Calculated properties

## YCuAl [P$\bar{6}$2m, hexagonal]
DFT (PBEsol) results
electronic DOS in a window of about ±0.4 eV centered on the Fermi energy: 0.540 states/eV per atom

## Ta$_{4}$Mo, (100) thin film, ≈11-Å-thick layer, film plane {210} in the underlying cubic frame
vdW-DF2 results
calculated band-gap energy: 0.00 eV

## Cs2NaTiF6 [Fm-3m], neutral Cs vacancy, 30-atom cell
DFT (PBEsol) results
average nearest-neighbor outward relaxation at the defect site: 0.047 Å
largest displacement of a host atom: 0.160 Å

## Hf$_{4}$AuGeN$_{2}$ [P$\bar{6}$m2, hexagonal]
DFT (PBEsol) results
bulk modulus B$_{0}$: 188 GPa

## A-type yttria(10$\bar{1}$1) slab [P$\bar{3}$m1, trigonal], 11.1 Å thick layer
HSE06 hybrid DFT results
IP: 2.54 eV

## Ba2CoSi2O7 [C2/c]
r2SCAN meta-GGA results
largest single-site spin moment (m$_{max}$): 2.548 Bohr magnetons

## Mg$_{2}$Ni$_{3}$O$_{8}$ [C2/m, monoclinic], Pt$_{Ni}$ center (site 1 of 2), 1/6 substitution
optB86b-vdW results
calculated largest energy gap near the Fermi level: 0.780 eV
calculated highest occupied to lowest unoccupied eigenvalue gap: 0.780 eV

## PdCu2Sn2 [P-6m2]
SOGGA results
calculated band-gap energy: 0.00 eV

## TbNiSb$_{2}$(100) slab [P4/nmm, tetragonal], 4.3 Å thick layer
DFT (PBEsol) results
WF: 4.09 eV

## Sc$_{6}$GeTe$_{5}$(010) slab [C2/m, monoclinic], 6.1 Å thick layer
DFT (PBEsol) results
WF: 3.40 eV

## ScFeGe [P4/nmm, tetragonal], Co$_{Fe}$ center, 1/8 substitution
PET-OMat-S (machine-learned potential) results
ΔE$_{sub}$: -0.27 eV

## SnSi$_{8}$C [P1, triclinic], neutral Sn$_{i}$ center, supercell size: 30 atoms, reference: pure elements
DFT-LDA results
remark: doubtful: it includes the strain energy of another functional's geometry
energy of formation: 1.50 eV

## O'3-sodium nickelate(100) slab [C2/m, monoclinic], 5.0 Å thick layer
r2SCAN meta-GGA results
IP: 6.41 eV

## LaSeS [Cm, monoclinic]
N12 results
ΔH$_{f}$: -1.69 eV per atom

## Zr$_{8}$Cu(100) slab [I4/mmm, tetragonal], 18.9 Å thick layer
DFT (PBEsol) results
E$_{surf}$: 1.89 J m⁻²

## MgTaN$_{2}$(101) slab [I4$_{1}$/amd, tetragonal], 11.5 Å thick layer
HSE06 hybrid DFT results
electronic DOS in a window of about ±0.2 eV centered on the Fermi energy: 0.182 states/eV per atom